crystal; case; theory; remark; result
bare Mo(110) surface; ordered monolayer of the thiol C10H5F17S (R-SH → RS* + ½ H2, R = 1H,1H,2H,2H-perfluorodecyl); rev-vdW-DF2; this kind of calculation missed its lab check; SAM packing density with the lowest energy per adsorbate (2.38 vs 2.86 vs 3.58) 2.38 molecules/nm²
pseudomorphic Ir/Pd(110); -; r2SCAN+rVV10; "this method missed its lab check on wetting; the program warned about an electronic state; the slab's magnetism may be an artefact"; "incremental formation energy per atom of layer 1 vs. unstrained bulk metal (negative values indicate wetting) 1.15 eV; ΔE_f (ML 3) per atom vs. unstrained bulk metal 0.27 eV; change in surface energy on adding the first monolayer, relative to the bulk metal 1.72 J m-2; adsorption energy per atom of the first monolayer, free-atom reference (positive = exothermic) 6.43 eV; subsurface burial energy of the first monolayer, per atom (negative if burial is favored) -0.60 eV"